First-principles data

| Crystal | Case | Method | Remark | Result |
|---|---|---|---|---|
| amorphous In-Zn oxide (In:Zn = 5:1) | In atom (bonded to 5 O; 3.77 Å from the defect) at an O vacancy (charge +2; the missing O was bonded to 4 In and 1 Zn; nearest metals Zn at 2.2 Å, In at 2.5 Å, In at 2.6 Å, In at 2.7 Å and In at 2.8 Å) | r²SCAN | such values missed their lab check, which had only other elements; a learned potential made the glass | ¹¹⁵In quadrupole coupling C_Q (eQV_zz/h) -307 MHz; EFG asymmetry parameter η 0.84 |
| amorphous In2O3 | In atom (bonded to 5 O at 2.05 to 2.44 Å), defect-free, quenched sample 4 | HSE06 on r2SCAN geometries | such values missed their lab check, which had only other elements; a learned potential made the glass | ¹¹⁵In quadrupole coupling C_Q (eQV_zz/h) 158 MHz |
| low-density amorphous InGaZnO4 (5.24 g/cm³) | In atom (bonded to 5 O; 3.74 Å from the defect) at an O vacancy (charge +2; the missing O was bonded to 2 Ga and 1 Zn; nearest metals Zn at 2.8 Å, Ga at 3.0 Å, Ga at 3.1 Å, Ga at 3.1 Å and Zn at 3.1 Å) | r²SCAN | such values missed their lab check, which had only other elements; a learned potential made the glass; includes a lasting rearrangement of the glass | ¹¹⁵In quadrupole coupling C_Q (eQV_zz/h) -332 MHz; EFG asymmetry parameter η 0.71 |
| amorphous In-Ga-Zn-O (In:Ga:Zn = 2:1:1) | In atom (bonded to 6 O; 3.87 Å from the defect) at an O vacancy holding one H (charge -1; as H on metal; the missing O was bonded to 1 In, 1 Ga and 1 Zn; nearest metals Zn at 1.9 Å, In at 2.2 Å, Ga at 2.4 Å, Ga at 3.0 Å and Ga at 3.4 Å) | r²SCAN | such values missed their lab check, which had only other elements; a learned potential made the glass; metals trap two of the electrons, and in HSE06 such forms are almost never as stable as charge +1; includes a lasting rearrangement of the glass | ¹¹⁵In quadrupole coupling C_Q (eQV_zz/h) 108 MHz; EFG asymmetry parameter η 0.35 |
| amorphous In-Ga-Zn-O (In:Ga:Zn = 10:1:1) | In atom (bonded to 6 O; 3.37 Å from the defect) at an O vacancy holding one H (charge +1; as H on metal; the missing O was bonded to 4 In; nearest metals In at 2.1 Å, In at 2.2 Å, In at 2.3 Å, In at 2.6 Å and In at 3.5 Å) | HSE06 on r2SCAN geometries | such values missed their lab check, which had only other elements; a learned potential made the glass | ¹¹⁵In quadrupole coupling C_Q (eQV_zz/h) 202 MHz |
| amorphous In-Ga-Zn-O (In:Ga:Zn = 4:1:1) | In atom (bonded to 6 O at 2.07 to 2.33 Å), defect-free, quenched sample 3 | r2SCAN with semicore states | such values missed their lab check, which had only other elements; a learned potential made the glass | ¹¹⁵In quadrupole coupling C_Q (eQV_zz/h) 213 MHz |
| amorphous In-Ga-Zn oxide (In:Ga:Zn = 5:1:6) | In atom (bonded to 6 O; to 5 O without the defect; 2.59 Å from the defect) at an O vacancy (charge +2; the missing O was bonded to 2 In and 2 Zn; nearest metals Zn at 2.3 Å, In at 2.4 Å, Zn at 2.5 Å, In at 2.6 Å and Zn at 3.0 Å) | HSE06 on r2SCAN geometries | such values missed their lab check, which had only other elements; a learned potential made the glass; the sign means little, as η is near 1 | ¹¹⁵In quadrupole coupling C_Q (eQV_zz/h) 264 MHz |
| amorphous In-Ga-Zn-O (In:Ga:Zn = 3:1:1) | In atom (bonded to 6 O; to 5 O without the defect; 2.98 Å from the defect) at interstitial H (charge -1; as a hydroxyl; nearest metals Zn at 2.5 Å, Ga at 2.5 Å, Zn at 2.5 Å, In at 2.6 Å and In at 2.8 Å) | HSE06 on r2SCAN geometries | such values missed their lab check, which had only other elements; a learned potential made the glass; it may ionize in a larger cell; metals trap two of the electrons, and in HSE06 such forms are almost never as stable as charge +1; includes a lasting rearrangement of the glass | ¹¹⁵In quadrupole coupling C_Q (eQV_zz/h) -266 MHz |
| amorphous In-Ga-Zn oxide (In:Ga:Zn = 3:1:2) | In atom (bonded to 5 O; 3.45 Å from the defect) at interstitial H (charge -1; as H on metal; nearest metals In at 1.7 Å, Ga at 2.9 Å, In at 3.0 Å, In at 3.4 Å and In at 3.4 Å) | LAK on r2SCAN geometries | such values missed their lab check, which had only other elements; a learned potential made the glass; usually not the lowest form at this charge | ¹¹⁵In quadrupole coupling C_Q (eQV_zz/h) -140 MHz |
| non-crystalline In-Ga oxide of metal composition In:Ga = 3:1 | In atom (bonded to 6 O; 2.87 Å from the defect) at interstitial H (charge -1; as H on metal; nearest metals Ga at 1.7 Å, In at 1.7 Å, Ga at 2.6 Å, In at 2.9 Å and In at 3.4 Å) | LAK on r2SCAN geometries | such values missed their lab check, which had only other elements; a learned potential made the glass; usually not the lowest form at this charge; includes a lasting rearrangement of the glass; the sign means little, as η is near 1 | ¹¹⁵In quadrupole coupling C_Q (eQV_zz/h) 130 MHz |
| amorphous In-Ga-Zn-O (In:Ga:Zn = 5:1:3) | In atom (bonded to 5 O; to 6 O without the defect; 3.23 Å from the defect) at an O vacancy holding two H (charge 0; as two H on metals; the missing O was bonded to 3 In and 1 Ga; nearest metals Ga at 1.9 Å, In at 2.3 Å, In at 2.3 Å, In at 2.4 Å and In at 3.5 Å) | LAK on r2SCAN geometries | such values missed their lab check, which had only other elements; a learned potential made the glass | ¹¹⁵In quadrupole coupling C_Q (eQV_zz/h) -166 MHz |
| amorphous In-Ga-Zn-O (In:Ga:Zn = 4:2:3) | In atom (bonded to 6 O; 3.69 Å from the defect) at an O vacancy holding one H (charge -1; as H on metal; the missing O was bonded to 1 In, 1 Ga and 2 Zn; nearest metals Zn at 1.6 Å, In at 2.0 Å, In at 2.2 Å, Zn at 2.3 Å and Ga at 3.0 Å) | LAK on r2SCAN geometries | such values missed their lab check, which had only other elements; a learned potential made the glass; it may ionize in a larger cell; metals trap two of the electrons, and in HSE06 such forms are almost never as stable as charge +1; the sign means little, as η is near 1 | ¹¹⁵In quadrupole coupling C_Q (eQV_zz/h) 102 MHz |
| non-crystalline In-Zn oxide of metal composition In:Zn = 1:1 | In atom (bonded to 5 O; 3.71 Å from the defect) at an O vacancy holding one H (charge +1; as H on metal; the missing O was bonded to 4 In; nearest metals In at 2.1 Å, In at 2.1 Å, In at 2.4 Å, In at 2.5 Å and In at 3.6 Å) | r²SCAN | such values missed their lab check, which had only other elements; a learned potential made the glass | ¹¹⁵In quadrupole coupling C_Q (eQV_zz/h) 358 MHz; EFG asymmetry parameter η 0.08 |
| non-crystalline In-Ga oxide of metal composition In:Ga = 1:1 | In atom (bonded to 7 O at 2.09 to 2.53 Å), defect-free, quenched sample 4 | r²SCAN | such values missed their lab check, which had only other elements; a learned potential made the glass | ¹¹⁵In quadrupole coupling C_Q (eQV_zz/h) -186 MHz; EFG asymmetry parameter η 0.08 |
| amorphous In-Ga-Zn-O (In:Ga:Zn = 1:2:1) | In atom (bonded to 5 O at 2.06 to 2.23 Å), defect-free, quenched sample 1 | r2SCAN with semicore states | such values missed their lab check, which had only other elements; a learned potential made the glass | ¹¹⁵In quadrupole coupling C_Q (eQV_zz/h) -228 MHz |
| amorphous In-Ga-Zn-O (In:Ga:Zn = 2:2:1) | In atom (bonded to 6 O; 2.63 Å from the defect) at interstitial H (charge +1; as a hydroxyl; nearest metals Ga at 2.3 Å, Ga at 2.3 Å, Zn at 2.4 Å, Zn at 2.5 Å and In at 2.6 Å) | r²SCAN | such values missed their lab check, which had only other elements; a learned potential made the glass; includes a lasting rearrangement of the glass | ¹¹⁵In quadrupole coupling C_Q (eQV_zz/h) 343 MHz; EFG asymmetry parameter η 0.20 |
| non-crystalline In-Zn oxide of metal composition In:Zn = 1:3 | In atom (bonded to 6 O; 3.39 Å from the defect) at an O vacancy holding two H (charge 0; as two H on metals; the missing O was bonded to 1 In and 3 Zn; nearest metals Zn at 2.1 Å, Zn at 2.1 Å, Zn at 2.3 Å, In at 2.3 Å and Zn at 3.2 Å) | LAK on r2SCAN geometries | such values missed their lab check, which had only other elements; a learned potential made the glass | ¹¹⁵In quadrupole coupling C_Q (eQV_zz/h) 114 MHz |
| amorphous In-Ga-Zn-O (In:Ga:Zn = 1:1:4) | In atom (bonded to 6 O; to 5 O without the defect; 3.14 Å from the defect) at an O vacancy (charge +2; the missing O was bonded to 2 Ga and 1 Zn; nearest metals Zn at 2.6 Å, Ga at 3.0 Å, Zn at 3.1 Å, Ga at 3.1 Å and In at 3.1 Å) | LAK on r2SCAN geometries | such values missed their lab check, which had only other elements; a learned potential made the glass; includes a lasting rearrangement of the glass | ¹¹⁵In quadrupole coupling C_Q (eQV_zz/h) 258 MHz |